## Sn2ZnHgSb4 (space group I-4, #82)
LDA results
formation energy per atom: 0.01 eV atom⁻¹

## Hg2Zn4TeSSe4 (space group C2)
HSE06 results
formation energy per atom: -0.64 eV atom⁻¹

## SnSc2P (space group R-3m, #166)
SevenNet-0 (machine-learned potential) results
formation energy per atom: -1.13 eV atom⁻¹

## HfNa2Cl2Br4 (space group C2/m, #12)
PBEsol results
formation energy per atom: -1.70 eV atom⁻¹

## Sc3RuGaAl2Ge2 (space group Amm2)
HSE06 results
remark: doubtful: it includes the strain energy of another functional's geometry
formation energy per atom: -0.89 eV atom⁻¹

## Al4CoNiIr2 (space group Cmmm, #65)
AM05 results
formation energy per atom: -0.78 eV atom⁻¹

## Sn2Cu2Pd (space group P-6m2, #187)
r²SCAN results
formation energy per atom: -0.08 eV atom⁻¹

## Lu2AsTe (space group R3m, #160)
r²SCAN+SOC results
formation energy per atom: -1.53 eV atom⁻¹

## defect chalcopyrite Al2CdTe4 (space group I-4, #82)
vdW-DF3-opt2 results
formation energy per atom: -0.44 eV atom⁻¹

## BaYAgSe3 (space group Cmcm)
PET-OMAD-S (machine-learned potential) results
formation energy per atom: -1.57 eV atom⁻¹

## Y6Pd2LiZn3 (space group I4mm)
PBEsol results
formation energy per atom: -0.47 eV atom⁻¹

## Ba4SSe3 (space group Cmmm)
PET-OMat-S (machine-learned potential) results
formation energy per atom: -2.05 eV atom⁻¹

## Sc4SbS4 (space group I4/m, #87)
optB86b-vdW results
formation energy per atom: -1.82 eV atom⁻¹

## Zr2AlC (space group R3m)
WC results
remark: doubtful: it includes the strain energy of another functional's geometry
formation energy per atom: -0.70 eV atom⁻¹

## AlAgPtCu (space group F-43m, #216)
BLYP results
formation energy per atom: -0.35 eV atom⁻¹

## InYSb2S8 (space group C2/m, #12)
LDA results
formation energy per atom: -0.64 eV atom⁻¹